First-principles data

diamond cubic Si, selenium-oxygen pair (Se_Si–Oᵢ), Cs-symmetric defect, net charge +2 by DFT-r2SCAN => mean distance from O to 2 Si neighbours (for the defect's O, 64-site cell, one k-point) 1.613 Å, net spin moment 0 μB
4H-SiC, oxygen-oxygen pair (O_C–O_C), polytype 4H, defect charge 0, local symmetry C1 by DFT-r2SCAN => mean distance from O to 2 Si neighbours (for the defect's O with the shorter distance to its nearest Si) 1.689 Å, mean distance from O to 2 Si neighbours (for the defect's O with the longer distance to its nearest Si) 1.809 Å, net spin moment 0 μB